DFT results

HfO2 (Pca21), interstitial O next to interstitial O, charge -1, spin 1/2, about C1 symmetry, nucleus: Hf with 9 O at 2.03 to 2.85 Å, 2.08 Å from the atom with the most spin / DD-PBE0 on HSE06 geometries (remark: this charge is never the stable one; the electron may be partly the host's own; the isotropic part lacks core polarization) / isotropic ¹⁷⁷Hf hyperfine coupling a: -24.5 MHz / axial ¹⁷⁷Hf hyperfine coupling b (A∥ = a + 2b): 0.88 MHz
HfSiO4 (I41/amd), B on Si's site next to N on O's site, charge +3, spin 1/2, about C1 symmetry, nucleus: Hf with 8 O at 2.00 to 2.43 Å, 3.32 Å from the atom with the most spin / PBEsol on HSE06 geometries (remark: the isotropic part lacks core polarization) / isotropic ¹⁷⁷Hf hyperfine coupling a: 25.7 MHz / axial ¹⁷⁷Hf hyperfine coupling b (A∥ = a + 2b): 3.34 MHz